DFT results

We ran HSE06 hybrid DFT on CaZn3Se4 (P-43m) and found that its calculated direct band gap is 2.382 eV.
We ran DFT (PBEsol) on CaInO2Br (C2/m) and found that its K0 is 60 GPa.
We ran DFT (PBEsol) on Sn2Si7C (R3m) and found that its calculated energy gap is 0.00 eV.
When NaGaIn2Cl6 (R-3) is calculated with r2SCAN meta-GGA, the lowest optical phonon frequency at Γ (imaginary shown as negative) is 37.76 1/cm, the mean clamped-ion dielectric constant is 3.704, the mean long-wavelength refractive index is 1.925 and the birefringence (ne − no) is 0.051.
When AuGaSSe (P63mc) is calculated with DFT-LDA, the E_form is -0.11 eV/atom.
We ran r2SCAN meta-GGA on Mo2Al (I4/mmm) and found that its ρ(300 K) is 41.9 uOhm cm.
We ran r2SCAN meta-GGA on K2SbO3F (I4mm) and found that its calculated direct band gap is 2.357 eV.
We ran r2SCAN meta-GGA on ScZrTi2As2 (I4mm) and found that its electronic density of states near the Fermi level (within about 0.2 eV) is 0.661 states/eV per atom.
When ZnIn6SiN8 (P-42m) is calculated with DFT (PBEsol), the K0 is 148 GPa.
When rock-salt barium selenide is calculated with DFT (PBEsol), the mean clamped-ion dielectric constant is 5.492, the mean long-wavelength refractive index is 2.344 and the birefringence (ne − no) is 0.000. As measured, it has an electronic permittivity of 4.97 (rock-salt) and a refractive index of 2.23 (at 675 nm).
We ran GFN1-xTB (tight binding) on InGa3P3As (R3m) (-1% biaxial strain in the (0001) plane) and found that its E_strain is 1.989 meV/atom and its mean in-plane normal stress in the tension-positive convention is -1.384 GPa.
When Cu6InSn (Fm-3m) is calculated with r2SCAN meta-GGA, the E_form is 0.05 eV/atom.
When VW (Cmme) is calculated with DFT (PBEsol), the K0 is 258 GPa.
We ran HSE06 hybrid DFT on SrRhSn (P4/nmm) (+3% uniaxial strain along [110]) and found that its atomic volume is 26.1 Å³/atom.
We ran G0W0+BSE on AgHS (Aem2) (-1.5% biaxial strain in the (100) plane) and found that its BSE refractive index at 589 nm is 2.456.
We ran r2SCAN meta-GGA on hafnium lead carbide MAX phase (-0.75% biaxial strain in the (0001) plane) and found that its calculated energy gap is 0.00 eV.
We ran DFT (PBEsol) on MoSi2-type Au2Al and found that its atomic volume is 16.1 Å³/atom.
When SrPdRuGe2 (I-4m2) is calculated with DFT (PBEsol), the calculated energy gap is 0.00 eV.
When Nb2Mo3 (I4/mmm) is calculated with DFT (PBEsol), the K0 is 240 GPa.
When CuGePAs (R3m) is calculated with DFT-LDA, the atomic volume is 19.2 Å³/atom.
We ran PET-OMAD-S (machine-learned potential) on ordered MgS0.4Te0.6 (I-4m2) (+1.8% shear strain between [110] and [001]) and found that its E_strain is 0.478 meV/atom and its σ_shear is 0.304 GPa.
We ran PET-OMat-S (machine-learned potential) on LaCoP (I41md) (+1.6% biaxial strain in the (001) plane) (remark: without LO-TO splitting) and found that its highest optical phonon frequency at Γ is 320 1/cm.
When hexabromodisilane (R-3) (at 3 GPa) is calculated with HSE06+D3, the lowest optical phonon frequency at Γ (imaginary shown as negative) is 36.85 1/cm.
We ran HSE06 hybrid DFT on Zr2AgAl (P4/mmm) (+1.5% uniaxial strain along [110]) and found that its calculated energy gap is 0.00 eV.